Calculated properties

[B3LYP-D4/C-PCM] the first transition state in the aqueous cleavage of the Ge-Si bond of Ge(SiH3)(OH)2-SiH3 (a cluster model of SiGe) by two HF, 3 further explicit waters, etchant at 1 mol/L, its parts already together, direct path with no adduct; at this point: Ge-F forms and Ge-Si breaks: length of the Ge–Si bond to the leaving group = 3.673 Å, magnitude of the imaginary frequency ν‡ = 46 1/cm, length of the forming Ge–F bond = 1.806 Å, bond angle between the attacking and departing groups = 161 °
[LAK on r2SCAN geometries] amorphous InGaZnO4 of low density (4.75 g/cm³), O atom (of those within 4 Å) whose 1s level changes most at an O vacancy holding one H (charge +1) (remark: such values missed their lab check; a learned potential made the glass; some sites include a lasting rearrangement of the glass): average absolute ¹⁷O quadrupole coupling constant C_Q for the 3 sites where O is bonded to 2 In and 1 Zn = 5.27 MHz, size of the quadrupole coupling C_Q of ¹⁷O (mean over the 4 sites where it's bonded to 1 In, 1 Ga and 1 Zn) = 4.27 MHz, average absolute ¹⁷O quadrupole coupling constant C_Q for the 3 sites where O is bonded to 1 In and 3 Zn = 2.05 MHz
[r2SCAN + a Boltzmann size-effect model] A15 Mo3Ge, (110) top surface, current in that plane and perpendicular to [001], single crystal with fully diffuse surfaces (remark: not checked against measurements; its bulk resistivity comes from a calculation that missed its lab check): electrical resistivity as a 5 nm thin film at 295 K = 22.4 μΩ cm, electrical resistivity as a 10 nm thin film at 295 K = 18.8 μΩ cm, electrical resistivity as a 20 nm thin film at 295 K = 16.9 μΩ cm
[transition-state theory on r2SCAN+rVV10] a-ZrO2, reaction Zr-O + NH3 → Zr-NH2 + H-O of one molecule with one Zr-O bond, at one 2.02 Å bond picked as typical, with the attacked Zr bonded to 7 O, and the leaving O to 3 Zr at angles of 107° and 145° to the bond (remark: not checked against measurements; a learned potential made the glass; other bonds change too; includes the molecule's move from another atom, where it may react more easily; rough, as the saddle's unstable mode wasn't resolved; the attacked bond doesn't fully break; no tunnelling or back reaction): pre-exponential factor including the ZPE term at 25 °C (log10 of the value in s⁻¹) = 14.0, pre-exponential factor including the ZPE term at 400 °C (log10 of the value in s⁻¹) = 13.6, pre-exponential factor including the ZPE term at 900 °C (log10 of the value in s⁻¹) = 13.5
[transition-state theory on r2SCAN+rVV10] a-Hf2Si2O5N2, reaction Si-N + HF → Si-F + H-N of one molecule with one Si-N bond, at one 1.7 Å bond picked as typical, with the attacked Si bonded to 2 O and 2 N, and the leaving N to 3 Si at angles of 122° and 123° to the bond (remark: not checked against measurements; a learned potential made the glass; other bonds change too; may be several orders of magnitude too high; the search is unsure in glasses with a metal; the attacked bond doesn't fully break; a higher saddle may lie on the way; no tunnelling or back reaction): log10 of the rate in s⁻¹, normalized per bond, at the equilibrium gas loading for 1 bar and 25 °C = -17.5
[r2SCAN+rVV10//rev-vdW-DF2] reaction Ru(CH2CHCH2)* + O* → Ru(CH2CHCH)* + OH* on the Ru(0001) surface (remark: this method puts whole depositions too far uphill): ΔE of reaction with adsorbates at infinite separation = 0.45 eV
[r²SCAN] gallium antimonide (space group F-43m, No. 216), nitrogen on an antimony site at a coherent twin boundary (CTB) on (111), a rotation twin, charge 0 (remark: not checked against measurements): segregation energy at the site closest to the fault plane (negative = bound) = 0.020 eV, minimum segregation energy among sites near the fault, negative if attractive = 0.000 eV, change in fault energy per 1% of sites, estimated for a dilute random solid solution = -0.5 mJ/m²
[r2SCAN+rVV10//rev-vdW-DF2] dissociation of adsorbed CH3C(CH)CH2 into adsorbed CH3C(CH)CH and H on the Al/Rh-terminated RhAl(110) surface (remark: the same calculation in rev-vdW-DF2 missed its lab check): activation barrier relative to the adsorbed reactant = 0.59 eV
[ωB97M-V/SMD//B3LYP-D4] aqueous cleavage of the Si-H bond of Si(SiH3)3-H (a cluster model of silicon) by HF with HCl, 3 further explicit waters, etchant at 1 mol/L, its parts already together, direct path with no adduct (remark: this method missed its lab check): gas-phase electronic contribution to ΔG‡ at 25 °C = 43.4 kJ mol⁻¹, ΔΔG‡_solv (continuum model, 25 °C) = 11.9 kJ mol⁻¹, ΔZPVE term in ΔG‡ (25 °C) = -2.8 kJ mol⁻¹, thermal enthalpy contribution to the Gibbs free energy of activation at 25 °C = 6.2 kJ mol⁻¹, −TΔ‡S (25 °C) = 39.2 kJ mol⁻¹
[RPBE//rev-vdW-DF2] reaction CHCCHCHCC* + O* → CCCHCHCC* + OH* on the Mo(111) surface (remark: not checked against measurements): ΔE of reaction with adsorbates at infinite separation = 0.15 eV
[r²SCAN] gamma2′-AuCd (remark: not checked against measurements): SF, summed over both spins = 32.9 Å⁻², vF (Fermi-surface average) = 15.1 ×10⁵ m/s, density of states at the Fermi level = 0.258 states/(eV atom)
[harmonic transition-state theory on optB88-vdW//rev-vdW-DF2] the reaction Ti(N(CH3)2)4* + H* → Ti(N(CH3)2)3* + HN(CH3)2* on Si-terminated C49-TiSi2(021) (axes a < c < b) (remark: the same calculation in rev-vdW-DF2 missed its lab check on barriers; the saddle is only one stage's, and another may be higher; DFT didn't follow the whole path): log10 of the forward rate constant in s⁻¹ at 200 °C, per site at unit coverages = 3.5, log10 of the forward rate constant in s⁻¹ at 300 °C, per site at unit coverages = 5.4, log10 of the forward rate constant in s⁻¹ at 400 °C, per site at unit coverages = 6.8, log₁₀(k_−1/s⁻¹), reverse step, per site with θ = 1 for each reacting adsorbate, T = 300 °C = 0.2
[r2SCAN+rVV10] perovskite SrTiO3 with 1 Mg for Ti and 2 Ta for Ti in 4 formula units, lowest arrangement found, stress-free, space group P-1, pseudocubic axes a ≤ b ≤ c (remark: not checked against measurements; its symmetry isn't settled; omits the quantum motion that keeps real SrTiO3 non-polar; includes local shifts around the defects): ionic polarization P_ion (nominal charges) = 0.0 μC/cm²
[r2SCAN+rVV10//rev-vdW-DF2] bond scission of adsorbed CH3CH2I that gives CH2CH2I* and H* on tungsten (110) (remark: the same calculation in rev-vdW-DF2 missed its lab check; further bonds break past the saddle): activation barrier relative to the adsorbed reactant = 0.05 eV, ETS − E(gas-phase reactant) = -1.51 eV
[optB86b-vdW] stack of two antiparallel PtSe2 monolayers slipping from the AbC AcB to the AbC BaC stacking sequence, under a vertical pressure of 2 GPa, sites lettered from the bottom, anions in capitals (remark: the same calculation in r2SCAN+rVV10 missed its lab check; sensitive to the choice of valence shells): domain wall width w_shear (FK model) = 2.10 nm
[CCSD(T)//ωB97X-D3(BJ)] the gas-phase dissociative electron attachment e⁻ + CFCl → CCl⁻ + F (remark: not checked against measurements): 0 K thermochemical limit for the reaction = 3.75 eV
[B2GP-PLYP-D3(BJ)//ωB97X-D3(BJ)] the gas-phase dissociative electron attachment e⁻ + TiCl2(NMe2)2 → TiCl(NMe2)2⁻ + Cl (remark: not checked against measurements; a ground state's spin is unsure): 0 K thermochemical limit for the reaction = 4.31 eV
[r²SCAN] c-silicon, As-C pair (As_Si–C_i), net spin 1 μB at charge 0 and 0 μB at charge -1 (remark: it has rearranged away from the named sites; such values missed their lab check): relaxation energy in charge state 0, from the equilibrium geometry of charge state -1 = 0.08 eV, electron–phonon coupling strength (Huang–Rhys factor) in charge state 0, from the geometry of charge state -1 = 2.5, ħΩ (charge 0, 0/-1 configuration coordinate) = 31 meV, relaxation energy in charge state -1, from the equilibrium geometry of charge state 0 = 0.08 eV, electron–phonon coupling strength (Huang–Rhys factor) in charge state -1, from the geometry of charge state 0 = 2.4, ħΩ (charge -1, 0/-1 configuration coordinate) = 31 meV
[ωB97M-V/SMD//B3LYP-D4 with no outer waters] aqueous [Hf(HPO4)(OH)2(H2O)3], pentagonal bipyramidal, singlet, ligand bound by 2 phosphoryl O, protonated at phosphoryl O; ligand, in any protonation state: phosphate: lowest Wiberg bond order from Hf to the ligand's phosphoryl O = 0.48, highest Wiberg bond order from Hf to the ligand's phosphoryl O = 0.50, WBI_min(Hf–OH) = 0.79, highest Wiberg bond index (WBI) between Hf and a hydroxide ligand = 0.87, smallest Hf–O(water) Wiberg bond index (WBI) = 0.31, greatest Hf–Ow Wiberg index among the water ligands = 0.34
[r²SCAN] theta-copper dialuminide (space group I4/mcm, No. 140): lattice parameter a = 6.0014 Å, cell parameter along the c axis = 4.7997 Å; vs experimental value: a = 6.063, c = 4.872 Å (CuAl2 type (tI12))
[r2SCAN-D4//ωB97X-D3(BJ)] gas-phase ion-pair dissociation e⁻ + ZrCl3(OCH2CF3) → ZrCl2(OCH2CF3)⁺ (rearranged) + Cl⁻ + e⁻ (remark: not checked against measurements): 0 K thermochemical limit for the reaction = 8.18 eV
[HSE06 on r2SCAN geometries] In-Ga-Zn oxide (amorphous, 3:1:1 metal atomic ratio), In atom (bonded to 5 O and 1 H; to 6 O without the defect; 1.83 Å from the defect) at an O vacancy holding one H (charge -1; as H on metal; the missing O was bonded to 3 In; nearest metals In at 1.8 Å, In at 2.0 Å, In at 2.5 Å, Zn at 2.6 Å and In at 3.6 Å) (remark: such values missed their lab check, which had only other elements; a learned potential made the glass; metals trap two of the electrons, and in HSE06 such forms are almost never as stable as charge +1): ¹¹⁵In quadrupole coupling C_Q (eQV_zz/h) = 135 MHz
[TASK on r2SCAN+rVV10 geometries] wurtzite-type Al0.67Sc0.33N(0001) capacitor with Ru-terminated RuAl(001) electrodes at zero bias, 8 cation planes thick, ordered alloy with zigzag chains of the rarer cation, CsCl-type RuAl strained to fit the film, abrupt single-domain model (remark: not checked against measurements; the electrode is strained by up to 5.5%): through-thickness electric field in the film (positive along P, negative against it) = -3.9 MV/cm
[rev-vdW-DF2] Ni(CH3NC(CH3)NCH2)* on Al/Ni-terminated NiAl(110): shortest nickel-nickel bond from adsorbate to surface = 2.26 Å, d(Ni_ads–Al_surf), shortest = 2.32 Å, d(C_ads–Ni_surf), shortest = 2.04 Å, d(N_ads–Al_surf), shortest = 1.88 Å, d_max(C-N) within the adsorbate = 1.48 Å, length of the C–C bond in the adsorbed state = 1.51 Å